Calculated properties

Within PET-OMat-S (machine-learned potential), NiPtO₄ (nickel platinum oxide) (space group P2/m) (remark: doubtful: it includes the strain energy of another functional's geometry) is found to have a mixing enthalpy with respect to P-3m1 NiO₂ and P-3m1 PtO₂ of 2.726 meV/atom.
NiPt₃O₈ (nickel platinum oxide) (space group P-3m1) was studied in PET-OMat-S (machine-learned potential) (remark: doubtful: it includes the strain energy of another functional's geometry), where its mixing enthalpy with respect to P-3m1 NiO₂ and P-3m1 PtO₂ equals 3.698 meV/atom.